DFT results

Crystal & Case & Functional & Remark & Result \\
\hline
the reaction AlH2Cl* → AlH2* + Cl* on W(110) & - & r²SCAN+rVV10//rev-vdW-DF2 & this method puts whole depositions too far uphill & reaction energy E_rxn, non-interacting separate adsorbates 0.04 eV \\
interstitial O at the Σ3 (112)[1-10] STGB in CsCl-structured NiAl & solute coverage of 1.24 nm⁻² & LAK + Landauer transport & the same calculation in r2SCAN missed its lab check on pure metals' clean boundaries & change in specific resistance relative to the clean grain boundary 0.136 fΩ m²; specific resistance 0.441 fΩ m²; average probability of electron reflection 31.6 %; area-normalised Landauer conductance, G/A 0.7154 ×10¹⁵ S/m² \\
CHNC(ads) → CH(ads) + CN(ads) on Ru(0001) & - & harmonic transition-state theory on optB88-vdW//rev-vdW-DF2 & the same calculation in rev-vdW-DF2 missed its lab check on barriers & log10 of the rate constant of the forward reaction in s⁻¹ at 200 °C 8.5; log10 of the rate constant of the forward reaction in s⁻¹ at 300 °C 9.4; log10 of the rate constant of the forward reaction in s⁻¹ at 400 °C 10.0; log10 of the site-normalized backward rate constant in s⁻¹ at unit coverages, 300 °C 0.1 \\
dangling bond on an N atom bonded to two Si, near the Si2N2O–Si(001) interface & 4.6 Å into the amorphous Si2N2O from interface 1, total charge 0, reaction: N-H + H′2 → N-H′ + HH′ & RPBE & one path at one site in one model; more than one step, with one saddle converged; not checked against measurements & activation barrier in the forward direction 1.54 eV; reverse activation energy 1.54 eV \\
CH3C(C)(CH3)NH2 adsorbed on the Rh(111) surface & - & optB88-vdW//rev-vdW-DF2 & the same calculation in rev-vdW-DF2 missed its lab check & formation energy E_f with respect to gaseous CH4, NH3 and H2 2.19 eV \\
AlCl3 on TiN(111) with the next N layer replaced by a full layer of O & adsorbed as the whole molecule, 1.08 per square nanometre & r²SCAN+rVV10 & not checked against measurements; an idealized termination; counts from the monomer, though the vapour can be largely dimers; a bond of the surface opens & adsorption energy, defined as E(adsorbate/surface) − E(surface) − E(free adsorbate) -1.55 eV \\
pristine Cu(111) & ordered monolayer of the thiol C11H22S (R-SH → RS* + ½ H2, R = undec-10-enyl), areal density 4.55 nm⁻², 1-molecule supercell & rev-vdW-DF2 & this kind of calculation missed its lab check; without the metal adatoms that real thiolates bind & SAM thickness (uncoated surface's top atom to molecules' top atom, H atoms excluded) 13.2 angstrom \\
a-Si3N4 with an areal density of 4.3 per nm² for NH2 and 4.3 per nm² for NH & dichlorodimethylsilane adsorbed, 1.16 nm² slab cell, gas phase at 10 Pa & transition-state theory on rev-vdW-DF2//r²SCAN+rVV10 & not checked against measurements; one patch of a glass that a learned potential made; the slab has a lower form & log10(equilibrium coverage) of the molecularly adsorbed species at 250 °C, as a fraction of sites and with reactions neglected -9.2 \\